compound	symmetry	method	ΔE$_{hull}$ [meV atom⁻¹]	atomisation energy per atom [eV atom⁻¹]	volumetric mass density [g/cc]	ΔE$_f$ with SOC [eV atom⁻¹]
Ca4Te2SeS	P2/m	r2SCAN+rVV10	40	4.58	3.91	-2.124